MACE-MPA-0 (machine-learned potential) run on Br2Na4O (space group I4/mmm) finished: energy of formation = -1.56 eV/atom
GGA-PBEsol run on Hf4Nb2Al3C3 (space group C2/c) finished: energy of formation = -0.70 eV/atom